DFT results

Calculations on rhombohedral strontium hexafluorotitanate(11-20) (R-3m) (7.2 Å thick film) with r2SCAN yield a valence band maximum below the vacuum level of 9.9 eV.
Calculations on Ti2ZnAl3 (Cmmm) with LDA yield a near-Fermi-level density of states (DOS, window half-width ≈ 0.2 eV) of 0.521 states/eV per atom.
With HSE06, we obtain for VW2B2 (P4/mbm) a near-Fermi-level density of states (DOS, window half-width ≈ 0.4 eV) of 0.326 states/eV per atom.
With r2SCAN, we obtain for monoclinic CaSc2Zn9(100) (C2/m) (4.3 Å thick film) a work function Φ of 3.9 eV.